Task: estimate the r²SCAN result for an O atom (bonded to 2 In and 1 Zn; 3.35 Å from the defect) at an O vacancy holding one H (charge -1; as H on metal; the missing O was bonded to 1 In, 1 Ga and 2 Zn; nearest metals Ga at 1.5 Å, Zn at 1.9 Å, In at 2.0 Å, Zn at 2.7 Å and Zn at 2.8 Å) in amorphous phase of In-Ga-Zn-O with 5:1:6 cation stoichiometry (remark: such values missed their lab check; a learned potential made the glass; it may ionize in a larger cell; metals trap two of the electrons, and in HSE06 such forms are almost never as stable as charge +1).
Answer: nuclear quadrupole coupling constant C_Q of ¹⁷O 4.53 MHz and asymmetry parameter of the nuclear quadrupole interaction 0.54

Task: estimate the HSE06 ΔSCF on r2SCAN+rVV10 geometries result for a C atom (in C11H24N3Zr; bonded to 3 H, N and Zr) of reacted ZrCp(NMe2)3 (turned into C11H24N3Zr (with H from the slab, on Hf and O)) on hydroxylated monoclinic HfO2(001), with 7.6 bridging OH per nm² (coverage 0.95 per nm²) (remark: not checked against measurements; other products may be lower).
Answer: C 1s core-level shift relative to C bonded to 3 H and N in gas-phase ZrCp(NMe2)3 -0.55 eV

Task: estimate the HISS result for N incorporated on the O sublattice in hexagonal La2O3 (P-3m1) (overall spin moment 0 μB when the defect charge is +7, 1 μB when it is +6, metastable arrangement when it is +6) (remark: it has rearranged away from the named sites; one charge is never the lowest (negative U); an unsure charge correction; the host also self-traps holes; such barriers missed their lab check, and real ones can be far lower).
Answer: Marcus hole-capture barrier, q = +6 1.83 eV

Q: What does collision theory for hard spheres 5 Å across give for the gas-phase ligand-exchange reaction WBr5 + Al(C2H5)3 → W(C2H5)Br4 + Al(C2H5)2Br (remark: not checked against measurements; no saddle was found, and the real rate may be far lower)?
A: The log10 of an upper limit on the rate constant (cm³ molecule⁻¹ s⁻¹) at 100 °C in the high-pressure limit is -9.6, the log10 of an upper limit on the rate constant (cm³ molecule⁻¹ s⁻¹) at 200 °C in the high-pressure limit is -9.6, the log10 of an upper limit on the rate constant (cm³ molecule⁻¹ s⁻¹) at 300 °C in the high-pressure limit is -9.6 and the log10 of an upper limit on the rate constant (cm³ molecule⁻¹ s⁻¹) at 400 °C in the high-pressure limit is -9.5.

Task: estimate the r2SCAN+rVV10 result for a W adatom on Ta(100).
Answer: shortest distance to an Ta atom at the transition state of the lowest-barrier hop 2.36 Å, height above the topmost atom of the clean surface at the saddle point of the lowest-barrier hop 1.07 Å, atoms-in-molecules (AIM) charge at the saddle point of the minimum-barrier hop -0.84 e and abs(m_s) of the adatom from Hirshfeld partitioning, saddle point of the lowest-barrier hop 0.46 μ_B

Q: What does r2SCAN+rVV10 give for a Si interstitial in ordered Mg0.75Cd0.25Te (P-43m) (ordered alloy) (remark: the guest may have taken a host atom's site)?
A: The Bader charge of the Si atom in charge state +4 is 0.88 e.

Q: What does LDA give for layered hexagonal phase of GaN containing beryllium at 8.33% and tin at 8.33% of the cation sites, constrained to stay flat (stress-free, Ga40Be4Sn4N48 SQS supercell, one configuration) (remark: not checked against measurements)?
A: The a-axis lattice constant is 3.263 Å and the cell parameter c is 4.761 Å.

Q: What does DD-PBE0 on HSE06 geometries give for Ti incorporated on the Mg sublattice adjacent to Al incorporated on the Mg sublattice in B1 MgO (charge +1, spin 1, approx. C2v)?
A: The summed spin population Σρ(Al) is 0.00 electrons, the summed spin population Σρ(Mg) is 0.06 electrons, the summed spin population Σρ(O) is 0.25 electrons and the summed spin population Σρ(Ti) is 1.69 electrons.

Q: What does rev-vdW-DF2 give for an ordered monolayer of the phosphonic acid C6H2F5O3P (R-PO(OH)2 → RPO3H* + ½ H2, R = pentafluorophenyl) on pristine (111) facet of Ir (packing density 2.62 molecules/nm², 1 per supercell) (remark: this kind of calculation missed its lab check; such changes were mostly too negative)?
A: The overlayer-induced change in work function ΔW is -0.69 eV.

Task: estimate the RPBE//rev-vdW-DF2 result for CHC adsorbed on (110)-oriented, Al/Co-terminated CoAl after prior adsorption of 6.6 O atoms per nm² (supercell area of 0.91 nm²) (remark: the same calculation in rev-vdW-DF2 missed its lab check on clean surfaces).
Answer: formation energy relative to CH4(g) and H2(g) 2.95 eV and adsorption energy relative to that on the clean surface (positive = destabilized) -0.19 eV

Q: What does r²SCAN give for an O atom (bonded to 1 In and 2 Ga; 3.74 Å from the defect) at interstitial H (charge -1; as a hydroxyl; nearest metals Ga at 2.4 Å, Ga at 2.7 Å, In at 2.7 Å, Ga at 2.8 Å and In at 3.2 Å) in In-Ga-O in the amorphous phase (In:Ga at. ratio 1:5) (remark: such values missed their lab check; a learned potential made the glass; it may ionize in a larger cell; metals trap two of the electrons, and in HSE06 such forms are almost never as stable as charge +1)?
A: The nuclear quadrupole coupling constant C_Q of ¹⁷O is 5.94 MHz and the asymmetry parameter of the nuclear quadrupole interaction is 0.38.

Q: What does r2SCAN+rVV10 give for a Ni adatom on Ag(110)?
A: The shortest distance to an Ag atom at the transition state of the lowest-barrier hop is 2.49 Å, the height above the topmost atom of the clean surface at the saddle point of the lowest-barrier hop is 0.92 Å, the atoms-in-molecules (AIM) charge at the saddle point of the minimum-barrier hop is 0.12 e and the abs(m_s) of the adatom from Hirshfeld partitioning, saddle point of the lowest-barrier hop is 1.05 μ_B.